O-vacancy defect close to the Al2O3 (amorphous)/ZnO(11-20) heterointerface, 5.5 Å into the ZnO from interface 1, at a site bonded to 4 Zn
functional: TASK
remark: one site in one model; the same calculation in HSE06 missed its lab check
E_t − E_v (+2/0), ZnO: 0.54 eV